DFT results

formula & case & functional & remark & result \\
\hline
reconstructed amorphous Al2O3 with F & recoil ejection of Al from the surface, Al kicked along the outward surface normal, bonded by 3 Al-O and 1 Al-F bonds, 2.74 Å beneath the topmost atom, 1.11 nm² supercell, T = 0 K & r2SCAN molecular dynamics & not checked against measurements; a learned potential made the glass & outward kinetic energy left to the Al once it has escaped (estimated after a recoil of 24.29 eV) 4.99 eV \\
pristine Al(111) after an uptake of 29.0 F atoms nm⁻² & recoil ejection of Al from the surface, kick along the outward normal to the Al atom, which has 6 Al-F and 3 Al-Al bonds to the surface and lies 0.98 Å below the highest atom, 0.83 nm² cell at 0 K & r2SCAN molecular dynamics & not checked against measurements & outward kinetic energy left to the Al once it has escaped (estimated after a recoil of 22.91 eV) 0.95 eV; outward kinetic energy left to the Al once it has escaped (estimated after a recoil of 24.98 eV) 3.43 eV \\